compound	space group	system	functional	remark	result
2×1-reconstructed Si(100) with both atoms of each dimer terminated by one H apiece	-	3-hexyne adsorbed, 1.18 nm² surface unit cell, gas-phase pressure of 10 Pa	transition-state theory on optB88-vdW//r²SCAN+rVV10	not checked against measurements	log10 of the equilibrium site occupancy (fraction of sites) by the intact molecule at 250 °C, neglecting reactions -7.9
aqueous cleavage of the Si-N bond of Si(NH2)-NH at a corner of the cage Si4(NH)6, whose other corners bear H (a cluster model of silicon nitride) by water	-	associative pathway in pure water, 3 extra explicit H2O	LC-ωPBE-D3(BJ)/SMD//B3LYP-D4	this method missed its lab check	complexation free energy at 25 °C (reactant complex minus separated reactants) -1.9 kJ mol⁻¹; activation free energy ΔG‡ from the isolated reactants to TS1 at 25 °C (H transfer with formation of the Si-O bond) 72.8 kJ mol⁻¹; ΔG(INT) vs. separated reactants (adduct, 25 °C) 26.3 kJ mol⁻¹; relative free energy of TS2 at 25 °C (Si-N cleavage, separated reactants taken as zero) 38.1 kJ mol⁻¹; product-complex free energy at 25 °C, referenced to the free reactants -88.1 kJ mol⁻¹
*Ta(NH)Cl4 → *Ta(HCl)NCl3 on ε-TaN(10-11) (N-terminated)	-	-	harmonic transition-state theory on optB88-vdW//rev-vdW-DF2	the same calculation in rev-vdW-DF2 missed its lab check on barriers; a bond is so stretched that an adsorbate may be little more than its pieces; the barrier may be too low, as DFT didn't follow the whole path; the barrier may be far too high, as the path may not begin at the reactant's lowest pose	log10 k_fwd (s⁻¹) at 200 °C -14.3; log10 k_fwd (s⁻¹) at 300 °C -9.4; log10 k_fwd (s⁻¹) at 400 °C -6.0
aqueous Si-N acid hydrolysis of Si(NHSiH3)F2-NHSiH3 (SiN cluster model) with H3O⁺	-	3 additional explicit H₂O, etchant at 1 mol L⁻¹, associative reaction path	LC-ωPBE-D3(BJ)/SMD//B3LYP-D4	this method missed its lab check; the change with temperature is unreliable; ωB97M-V's Si-N barriers are far below those from measured etch rates	log10 of the Eyring rate constant per bond (s⁻¹) at 80 °C and 1 M etchant 2.2; log10 of the Eyring rate constant per bond (s⁻¹) at 160 °C and 1 M etchant 2.6
silicon in place of carbon close to where SiO2 meets the polar surfaces of the 4H polytype of SiC	-	z = 0.4 Å on the 4H-SiC side of interface 2 (C-face (000-1) 4H-SiC against SiO2), bonded to 4 Si atoms	HSE	one site in one model; this method missed its lab check	29Si isotropic hyperfine interaction at the main spin-bearing atom, charge state -1 -1078.0 MHz
alpha-quartz SiO2	P3221	Hf on Si's site next to a vacancy of O, charge +1, spin 1/2, about C1 symmetry, nucleus: O with 2 Si at 1.60 to 1.62 Å, 3.84 Å from the atom with the most spin	HSE	this charge is never the stable one	¹⁷O isotropic hyperfine coupling constant -2.92 MHz; anisotropic ¹⁷O hyperfine coupling constant b (A∥ = a + 2b) -0.71 MHz; quadrupolar coupling constant χ of oxygen-17 -5.38 MHz; asymmetry parameter η 0.21; spin density integrated over the atom's Voronoi cell 0.004 electrons; local p-channel spin population (PAW-sphere projection) 0.003 electrons
amorphous oxide with a metal composition of In:Ga:Zn = 10:1:1	-	In atom (neighbours O at 2.03, 2.10, 2.19 and 2.31 Å; H at 1.85 Å; nearest metal Ga at 3.16 Å; 1.85 Å from the defect) at an O vacancy holding one H (charge +1; as H on metal; the missing O was bonded to 4 In; nearest metals In at 2.0 Å, In at 2.3 Å, In at 2.6 Å, In at 2.7 Å and Ga at 3.4 Å)	r²SCAN	not checked against measurements; a learned potential made the glass; without the cell's charged background, about 0.2 eV higher per unit of positive charge; with the core hole its sign may differ	ΔE_B(In 1s, initial state) with respect to the pristine-film In average 0.38 eV; In 1s BE shift (initial state only, same atom, defective minus pristine) 0.32 eV
disordered RuO2 adlayer on Ru(0001) with surface OH coverage of 3.8 per nm² (model of native RuOx on Ru)	-	reaction Ru(tmm)(CO)3 → Ru(CO)3* + tmm* (Ru(tmm)(CO)3 = tricarbonyl(trimethylenemethane)ruthenium), 1.57 nm² surface unit cell	r²SCAN+rVV10	not checked against measurements; one patch of a glass that a learned potential made	ΔE_r for forming the adsorbed products from the non-interacting reactants -0.67 eV
the reaction CH3CHCH* → CH2CHCH* + H* on Al/Ni-terminated NiAl(110)	-	-	optB88-vdW//rev-vdW-DF2	not checked against measurements	ΔE_rxn (species adsorbed separately) 0.33 eV
oxygen vacancy near the a-Al2O3/a-In3GaZn2O8 interface	-	3.2 Å deep in a-Al2O3 from interface 1, bonded to 3 Al, for E_F at the valence band edge of a-In3GaZn2O8 and O2 molecules as the reservoir	r²SCAN	one site in one model; not converged with the cell's size; a lower structure may be missing; not checked against measurements	E_f (q = +2) 0.46 eV
polar orthorhombic (Pca21) Hf0.5Zr0.5O2 with Sc on 12.5% of the cation sites and Ta on 12.5% of the cation sites	-	stress-free, one quasi-random Hf12Zr12Sc4Ta4O64 cell, single domain, axis 1 the long one and 3 along the polarization as counted from fluorite	DFT-LDA	not checked against measurements	second-order elastic constant C11 404 GPa; second-order elastic constant C22 399 GPa; second-order elastic constant C33 381 GPa; second-order elastic constant C23 133 GPa; second-order elastic constant C13 123 GPa; second-order elastic constant C12 162 GPa
WO(OH)* dissociation to WO2* + H* at the (110) surface of tungsten	-	-	harmonic transition-state theory on RPBE//rev-vdW-DF2	-	log10 k_fwd (s⁻¹) at 200 °C 7.3; log10 k_fwd (s⁻¹) at 300 °C 8.3; log10 k_fwd (s⁻¹) at 400 °C 9.1; log10 k_b (s⁻¹ per site, unit coverages) at 300 °C 1.3